Calculated properties

According to r2SCAN meta-GGA, NiAl in Pm-3m (constant hydrostatic P = −2 GPa, (110)[001] shear, other σ_ij relaxed, stress and strain referenced to the state under P alone) (remark: past the first instability in r2SCAN) has a shear-induced dilatation at 21% shear strain of 3.3 %, a shear-induced dilatation at 24.5% shear strain of 4.2 %, a shear-induced dilatation at 28% shear strain of 5.2 % and a shear-induced dilatation at 31.5% shear strain of 6.2 %.
According to DFT (PBEsol), Co in P6_3/mmc ((10-10) biaxial tension, equal in-plane strains, zero out-of-plane normal stress) (remark: past the first instability in PBEsol) has a dilatation (V − V_0)/V_0 at ε_biaxial = 8% of 10.0 %, a dilatation (V − V_0)/V_0 at ε_biaxial = 10% of 12.2 %, a dilatation (V − V_0)/V_0 at ε_biaxial = 11.4% of 13.5 %, a dilatation (V − V_0)/V_0 at ε_biaxial = 12% of 14.0 %, a dilatation (V − V_0)/V_0 at ε_biaxial = 13% of 14.7 % and a dilatation (V − V_0)/V_0 at ε_biaxial = 14% of 15.9 %.
At the r2SCAN meta-GGA level, an ordered alloy with Sb on 1 of 16 W sites in W in Im-3m (neutral W15Sb cell of symmetry Pm-3m, in tension along [100], other stresses relaxed) shows a dilatation at 15% applied strain in tension of 4.3 % and a dilatation at 17.5% applied strain in tension of 4.4 %.
At the r2SCAN meta-GGA level, SiC in P6_3mc (6H structure, (0001)[2-1-10] shear strain applied, other strain components free to relax) shows a shear-induced dilatation at 21% shear strain of -0.4 %, a shear-induced dilatation at 24.5% shear strain of -0.7 %, a shear-induced dilatation at 28% shear strain of -1.0 % and a shear-induced dilatation at 31.5% shear strain of -1.6 %.
At the r2SCAN meta-GGA level, BN in P63mc (wurtzite structure, in tension along [0001], other stresses relaxed) shows a dilatation at 12.5% applied strain in tension of 10.6 %.
According to r2SCAN+rVV10, WS2 in P63/mmc (2H polytype, in tension along [2-1-10], other stresses relaxed) (remark: the structure may change to another form before the highest stress) has a dilatation at 20% applied strain in tension of 5.3 %, a dilatation at 22.5% applied strain in tension of 5.1 % and a dilatation at 25% applied strain in tension of 4.5 %.
According to r2SCAN meta-GGA, Ag in Fm-3m (stretched along [100], otherwise unconstrained) has a dilatation at 1% applied strain in tension of 0.1 %, a dilatation at 2.5% applied strain in tension of 0.4 %, a dilatation at 5% applied strain in tension of 1.0 %, a dilatation at 7.5% applied strain in tension of 1.9 % and a dilatation at 10% applied strain in tension of 2.8 %.
At the r2SCAN meta-GGA level, InAs in F-43m (under uniaxial compression along [111], all other stress components relaxed) (remark: past the first instability in r2SCAN) shows a (V − V_0)/V_0 at 20% strain in compression of -9.9 %, a (V − V_0)/V_0 at 22% strain in compression of -10.9 %, a (V − V_0)/V_0 at 24% strain in compression of -12.0 % and a (V − V_0)/V_0 at 26% strain in compression of -12.7 %.